Computed values

When Se replacing P in PtCs2P2 in C2/c, #15 (substituted fraction x = 1/12) is calculated with PBEsol, the substitution energy is -0.12 eV. When ZnMoN2 in P63/mmc is calculated with r²SCAN, the hole mass (harmonic mean over directions) is 0.795 m_e.